Simulation summary

According to r2SCAN with spin–orbit coupling, InCr4GeN2 [P-6m2] has a magnetic anisotropy constant K of -0.44 MJ/m³ and a magneto-crystalline anisotropy energy E_MCA of -0.070 meV per magnetic atom.
At the r2SCAN with spin–orbit coupling level, BaSrMnCu2As2O2 [I4mm] shows a magnetic anisotropy constant K of 0.089 MJ/m³, a magneto-crystalline anisotropy energy E_MCA of 0.086 meV per magnetic atom, a μ₀H_a of 0.75 T, a magnetic hardness parameter √(K/(μ₀M_s²)) of 1.12 and a theoretical limit of the magnetic energy product (BH)_max of 18 kJ/m³.
At the r2SCAN with spin–orbit coupling level, CrSBr [Pmmn] shows a magnetic anisotropy constant K of 0.020 MJ/m³ and a magneto-crystalline anisotropy energy E_MCA of 0.0084 meV per magnetic atom.
According to r2SCAN with spin–orbit coupling, Ni12Pt3Cu [P4/mmm] has a magnetic anisotropy constant K of 0.40 MJ/m³, a magneto-crystalline anisotropy energy E_MCA of 0.038 meV per magnetic atom, a μ₀H_a of 1.5 T, a magnetic hardness parameter √(K/(μ₀M_s²)) of 1.09 and a theoretical limit of the magnetic energy product (BH)_max of 84 kJ/m³.
At the r2SCAN with spin–orbit coupling level, MnRhCuGa [F-43m] shows a magnetic anisotropy constant K of 0.15 MJ/m³ and a magneto-crystalline anisotropy energy E_MCA of 0.049 meV per magnetic atom.
According to r2SCAN with spin–orbit coupling, FeMn3N4 [I-42m] has a magnetic anisotropy constant K of -0.55 MJ/m³ and a magneto-crystalline anisotropy energy E_MCA of -0.075 meV per magnetic atom.
According to r2SCAN with spin–orbit coupling, GaRuCoCr [F-43m] has a magnetic anisotropy constant K of -0.59 MJ/m³ and a magneto-crystalline anisotropy energy E_MCA of -0.092 meV per magnetic atom.
At the r2SCAN with spin–orbit coupling level, AuPtPdNi [P4mm] shows a magnetic anisotropy constant K of -0.53 MJ/m³ and a magneto-crystalline anisotropy energy E_MCA of -0.20 meV per magnetic atom.
At the r2SCAN with spin–orbit coupling level, Au3FeSc4 [P4/mmm] shows a magnetic anisotropy constant K of -0.62 MJ/m³ and a magneto-crystalline anisotropy energy E_MCA of -0.58 meV per magnetic atom.
According to r2SCAN with spin–orbit coupling, Cr8N [P42/mnm] has a magnetic anisotropy constant K of 0.16 MJ/m³ and a magneto-crystalline anisotropy energy E_MCA of 0.013 meV per magnetic atom.
According to r2SCAN with spin–orbit coupling, Co6Zr5Hf [Immm] has a magnetic anisotropy constant K of 0.063 MJ/m³ and a magneto-crystalline anisotropy energy E_MCA of 0.013 meV per magnetic atom.
According to r2SCAN with spin–orbit coupling, Co2RhGa4 [I4/mmm] has a magnetic anisotropy constant K of -0.35 MJ/m³ and a magneto-crystalline anisotropy energy E_MCA of -0.11 meV per magnetic atom.
At the r2SCAN with spin–orbit coupling level, Mn3FeSi4 [R3] shows a magnetic anisotropy constant K of 0.35 MJ/m³ and a μ₀H_a of 0.97 T.
According to r2SCAN with spin–orbit coupling, AgPd5Fe4 [P4/mmm] has a magnetic anisotropy constant K of -0.071 MJ/m³ and a magneto-crystalline anisotropy energy E_MCA of -0.016 meV per magnetic atom.
According to r2SCAN with spin–orbit coupling, Co6MnHf5 [Immm] has a magnetic anisotropy constant K of 0.057 MJ/m³ and a magneto-crystalline anisotropy energy E_MCA of 0.0093 meV per magnetic atom.
According to r2SCAN with spin–orbit coupling, Al2Cu2PdCoHf2 [P-4m2] has a magnetic anisotropy constant K of 0.018 MJ/m³ and a magneto-crystalline anisotropy energy E_MCA of 0.014 meV per magnetic atom.
At the r2SCAN with spin–orbit coupling level, MgMnSe2O8 [I-4m2] shows a magnetic anisotropy constant K of 0.0094 MJ/m³ and a magneto-crystalline anisotropy energy E_MCA of 0.0083 meV per magnetic atom.
According to r2SCAN with spin–orbit coupling, AlCr2C MAX phase [P63/mmc] has a magnetic anisotropy constant K of 0.0031 MJ/m³ and a magneto-crystalline anisotropy energy E_MCA of 0.0004 meV per magnetic atom.
According to r2SCAN with spin–orbit coupling, MnPbCs2Cl6 [Fm-3m] has a magnetic anisotropy constant K of -0.012 MJ/m³ and a magneto-crystalline anisotropy energy E_MCA of -0.023 meV per magnetic atom.
According to r2SCAN with spin–orbit coupling, NiCoLaP2 [I-4m2] has a magnetic anisotropy constant K of 0.14 MJ/m³, a magneto-crystalline anisotropy energy E_MCA of 0.072 meV per magnetic atom, a μ₀H_a of 1.4 T, a magnetic hardness parameter √(K/(μ₀M_s²)) of 1.69 and a theoretical limit of the magnetic energy product (BH)_max of 13 kJ/m³.
According to r2SCAN with spin–orbit coupling, FeLi2O3 [C2/m] has a magnetic anisotropy constant K of 3.01 MJ/m³ and a magneto-crystalline anisotropy energy E_MCA of 0.97 meV per magnetic atom.
At the r2SCAN with spin–orbit coupling level, TlVS2O8 [R-3] shows a magnetic anisotropy constant K of -0.11 MJ/m³ and a magneto-crystalline anisotropy energy E_MCA of -0.11 meV per magnetic atom.
According to r2SCAN with spin–orbit coupling, Ga3Co2Mg [Cmcm] has a magnetic anisotropy constant K of 0.088 MJ/m³ and a magneto-crystalline anisotropy energy E_MCA of 0.025 meV per magnetic atom.
According to r2SCAN with spin–orbit coupling, K2NiCrSe4 [Fddd] has a magnetic anisotropy constant K of 0.015 MJ/m³ and a magneto-crystalline anisotropy energy E_MCA of 0.0099 meV per magnetic atom.